| compound | space group | functional | result |
|---|---|---|---|
| SrBi(CO3)2 | C2/c | DFT (r2SCAN) | average Bader charge of Sr 1.68 e; average Bader charge of Bi 1.43 e; average Bader charge of C 2.33 e; average Bader charge of O -1.29 e |
| Nb2MoO8 | P1 | DFT (r2SCAN) | average Bader charge of Nb 2.88 e; average Bader charge of Mo 2.89 e; average Bader charge of O -1.08 e |
| NaLaMgTeO6 | P21/m | DFT (r2SCAN) | average Bader charge of Na 0.90 e; average Bader charge of La 2.18 e; average Bader charge of Mg 1.78 e; average Bader charge of Te 3.46 e; average Bader charge of O -1.39 e |
| LaNiPdGa2 | P4/nmm | DFT (r2SCAN) | average Bader charge of La 1.54 e; average Bader charge of Ni -0.74 e; average Bader charge of Pd -0.72 e; average Bader charge of Ga -0.04 e |
| hexagonal Zr₄ZnGeC₂ | P6̄m2 | DFT (r2SCAN) | average Bader charge of Zr 1.65 e; average Bader charge of Zn -1.07 e; average Bader charge of Ge -1.16 e; average Bader charge of C -2.19 e |
| trigonal Ta₁₀Ga₆N | P3̄1m | DFT (r2SCAN) | average Bader charge of Ta 0.82 e; average Bader charge of Ga -1.06 e; average Bader charge of N -1.84 e |
| orthorhombic Cs₂NaGeSb₂ | Ibam | r²SCAN+rVV10 | average Bader charge of Cs 0.67 e; average Bader charge of Na 0.78 e; average Bader charge of Ge -0.02 e; average Bader charge of Sb -1.05 e |
| Cs3HgF6 | P21/c | DFT (r2SCAN) | average Bader charge of Cs 0.92 e; average Bader charge of Hg 1.58 e; average Bader charge of F -0.73 e |
| orthorhombic La₂NiPdZn₄ | Amm2 | DFT (r2SCAN) | average Bader charge of La 1.37 e; average Bader charge of Ni -0.72 e; average Bader charge of Pd -1.03 e; average Bader charge of Zn -0.25 e |
| Bi4MgTe7 | P-3m1 | r²SCAN+rVV10 | average Bader charge of Bi 0.79 e; average Bader charge of Mg 1.62 e; average Bader charge of Te -0.68 e |
| CaScAu2Si2 | P-6m2 | DFT (r2SCAN) | average Bader charge of Ca 1.44 e; average Bader charge of Sc 1.59 e; average Bader charge of Au -1.39 e; average Bader charge of Si -0.12 e |
| monoclinic AgZnGaTe₃ | Cm | r²SCAN+rVV10 | average Bader charge of Ag 0.13 e; average Bader charge of Zn 0.59 e; average Bader charge of Ga 0.72 e; average Bader charge of Te -0.48 e |
| Ti2Mn2Ir2GaAl | C222 | DFT (r2SCAN) | average Bader charge of Ti 1.38 e; average Bader charge of Mn 0.27 e; average Bader charge of Ir -2.52 e; average Bader charge of Ga 0.06 e; average Bader charge of Al 1.69 e |
| orthorhombic Ni₃InAs | Pbcm | DFT (r2SCAN) | average Bader charge of Ni -0.08 e; average Bader charge of In 0.50 e; average Bader charge of As -0.25 e |
| hexagonal Hf₆AgAs₂ | P6̄2m | DFT (r2SCAN) | average Bader charge of Hf 0.95 e; average Bader charge of Ag -1.97 e; average Bader charge of As -1.87 e |
| rhombohedral Mg₄Rh₂CuAu | R3̄m | DFT (r2SCAN) | average Bader charge of Mg 1.59 e; average Bader charge of Rh -1.79 e; average Bader charge of Cu -1.04 e; average Bader charge of Au -1.73 e |